Computed values

When hexagonal Pd6Si2B in P-62m, no. 189 is calculated with r2SCAN, the 4d orbital population per Pd atom (occupied states) is 9.2, the EF-referenced center of mass of the occupied Pd 4d partial DOS is -3.46 eV, the 3p orbital population per Si atom (occupied states) is 2.7, the EF-referenced center of mass of the occupied Si 3p partial DOS is -4.46 eV, the 2p orbital population per B atom (occupied states) is 2.4 and the EF-referenced center of mass of the occupied B 2p partial DOS is -4.43 eV.

When tetragonal RhZnSn in P4/nmm, no. 129 is calculated with r2SCAN, the ε2 at 0.5 eV excluding the intraband (Drude) term is 25, the ε2 at 0.75 eV excluding the intraband (Drude) term is 32, the ε2 at 1 eV excluding the intraband (Drude) term is 42, the ε2 at 1.25 eV excluding the intraband (Drude) term is 24, the ε2 at 1.5 eV excluding the intraband (Drude) term is 11 and the ε2 at 2 eV excluding the intraband (Drude) term is 6.5.

When monoclinic Nb2FeSi2 in C2/m, no. 12 is calculated with r2SCAN, the plasma frequency is 1.77 eV, the Fermi velocity vF (rms) is 1.83 ×10⁵ m/s, the product of resistivity and mean free path is 31.1 ×10⁻¹⁶ Ω m², the smallest principal plasma frequency is 1.61 eV, the maximum Drude plasma frequency is 1.95 eV and the resistivity × MFP along the best axis is 26.3 ×10⁻¹⁶ Ω m².

When hexagonal PdAu6In in P-6m2, no. 187 is calculated with r2SCAN, the spectral reflectance R(λ) at 450 nm is 53 %, the spectral reflectance R(λ) at 550 nm is 66 %, the spectral reflectance R(λ) at 633 nm is 72 % and the spectral reflectance R(λ) at 650 nm is 73 %.

When monoclinic C12H17OP in P21, no. 4 is calculated with HSE06, the theoretical smallest direct gap is 5.12 eV and the theoretical E_gap with SO coupling is 5.04 eV.

We ran r2SCAN+U on triclinic Li2MgFeF6 in P1, no. 1 and found that its total magnetic moment per atom is 0.40 μB/atom.

When A15 Nb3Au is calculated with r2SCAN, the plasma frequency is 3.57 eV, the Fermi velocity vF (rms) is 2.48 ×10⁵ m/s, the product of resistivity and mean free path is 11.2 ×10⁻¹⁶ Ω m² and the current spin polarization is 5 %.

We ran r2SCAN on tetragonal TaNbAl2 in P4/mmm, no. 123 and found that its plasma frequency is 5.35 eV, its Fermi velocity vF (rms) is 6.68 ×10⁵ m/s, its product of resistivity and mean free path is 12.5 ×10⁻¹⁶ Ω m², its smallest principal plasma frequency is 4.49 eV, its maximum Drude plasma frequency is 6.74 eV and its resistivity × MFP along the best axis is 8.58 ×10⁻¹⁶ Ω m².